Simulation summary

## MnFe2Ni (P4mm)
DFT-PBEsol results
magnetic moment: 1.9 μB/atom

## V3NbSe8 (C2/m)
DFT-r2SCAN results
magnetic moment: 0.3 μB/atom